VTaMnGe (F-43m, No. 216), on the lattice of VCrMnGe
functional: PBEsol+SOC
magnetic moment per atom: 0.0 Bohr magnetons per atom

Sc4GaC2Bi (P-6m2, No. 187), on the lattice of Sc4GaC2Sb
functional: BEEF-vdW
DOS within ~0.2 eV of EF: 0.351 states/eV per atom

RhCu3Al3 (R3m)
functional: PBEsol
DOS within ~0.2 eV of EF: 0.395 states/eV per atom

YInTeSe (R3m, No. 160)
functional: SevenNet-0 (machine-learned potential)
V/N: 32 Å^3/atom

SrZnBiSb (I4/mmm)
functional: PBEsol
bulk modulus B: 40 GPa

B8 magnesium telluride, +0.5% uniaxial strain along [1-100]
functional: LDA
conduction-band effective mass: 0.26 m0

Sr4Mg5La (P4/mmm, No. 123)
functional: MACE-MPA-0 (machine-learned potential)
V/N: 35 Å^3/atom

RuCuZn2 (P4/mmm, No. 123)
functional: PBEsol+DMFT
maximum dynamically screened moment of a d shell in the paramagnetic state: 0.210 Bohr magnetons
largest instantaneous d-electron local moment: 1.391 Bohr magnetons
effective mass enhancement: 1.260

Sc2Ru4GaZn (P4/mmm)
functional: vdW-DF2
V/N: 16 Å^3/atom

ZnSiS (P3m1, No. 156), on the lattice of HgSiS
functional: r2SCAN+rVV10
computed lowest direct bandgap: 0.943 eV

PdNi2Zn (P4/mmm, No. 123), on the lattice of PdNi2Al
functional: r2SCAN
magnetic moment per atom: 0.3 Bohr magnetons per atom

r-TiAl2, -1.5% biaxial strain in the (001) plane
functional: PBEsol
DOS within ~0.4 eV of EF: 0.457 states/eV per atom
E_strained − E_unstrained: 5.843 meV per atom
direction-averaged in-plane stress σip (positive for tension): -3.931 GPa

In2Al4As5Sb (P3m1), +1% biaxial strain in the (0001) plane
functional: MACE-MPA-0+D3(BJ) (machine-learned potential)
V/N: 26 Å^3/atom

Hf (R-3m)
functional: r2SCAN
lattice constant a: 3.184 angstrom
unit cell dimension c: 22.88 angstrom
crystallographic density Dx: 13.28 g/cc
average nearest-neighbor distance ⟨dNN⟩: 3.130 angstrom
d_min(Hf–any atom): 3.130 angstrom
lab value: Hf (hcp, P63/mmc): density 13.3 g/cm³ (298 K)

Cs2PbHgCl6 (Fm-3m), -3.6% uniaxial strain along [111], other dimensions held
functional: PET-MAD-S 1.6+D3(BJ) (machine-learned potential)
E_strained − E_unstrained: 5.619 meV per atom
tension-positive uniaxial stress: -1.583 GPa

Na4CdAs2 (R-3m, No. 166), +2.4% biaxial strain in the (0001) plane
functional: HSE06
computed lowest direct bandgap: 1.201 eV
reciprocal of the direction-averaged inverse hole effective mass: 0.640 m0
E_strained − E_unstrained: 5.117 meV per atom
direction-averaged in-plane stress σip (positive for tension): 1.121 GPa